compound	system	theory	result
the transition state of the gas-phase protolysis Ru(MeCp)2 + HI → Ru(MeCp)I + MeCpH	singlet path; MeCpH: 1-methylcyclopentadiene	ωB97X-D3(BJ)	Ru-C distance (breaking bond) 2.19 Å; Ru-C Mayer bond order (breaking bond) 2.04; H-I distance (breaking bond) 2.56 Å; H-I Mayer bond order (breaking bond) 0.13; Ru-I distance (forming bond) 3.68 Å; Ru-I Mayer bond order (forming bond) 0.19
transition state of the gas-phase protolysis Ru(dmpd)2 + HI → Ru(dmpd)I + Hdmpd	singlet path, step 2 of 2; Hdmpd: 2,4-dimethyl-1,3-pentadiene, dmpd: 2,4-dimethylpentadienyl	ωB97X-D3(BJ)	Ru-C distance (bond that the reaction breaks) 2.18 Å; Ru-C Mayer bond order (bond that the reaction breaks) 2.09; H-I distance (bond that the reaction breaks) 2.63 Å; H-I Mayer bond order (bond that the reaction breaks) 0.12; Ru-I distance (bond that the reaction forms) 3.67 Å; Ru-I Mayer bond order (bond that the reaction forms) 0.21
the transition state of the gas-phase protolysis Ru(CH3)Cp(CO)2 + CH3OH → Ru(CH3O)(CH3)(CO)2 + CpH	singlet path	ωB97X-D3(BJ)	Ru-C distance (breaking bond) 2.42 Å; Ru-C Mayer bond order (breaking bond) 0.71; H-O distance (breaking bond) 1.38 Å; H-O Mayer bond order (breaking bond) 0.25; Ru-O distance (forming bond) 2.05 Å; Ru-O Mayer bond order (forming bond) 0.45